DFT results

[r2SCAN+rVV10] amorphous Al2O3 with 7.2 OH per nm², surface O atom (bonded to H and Al, and to Ga of the adsorbate; level with the adsorbate-free surface's top heavy atom) beside intact adsorbed GaCl3, coverage 0.90 per nm² (remark: one small patch, and a learned potential made the glass; the surface is metastable, as it has a lower form; a bond of the surface opens): bond length O-H = 0.96 Å, bond length O-Al = 1.82 Å, bond length O-Ga (to the adsorbate) = 1.90 Å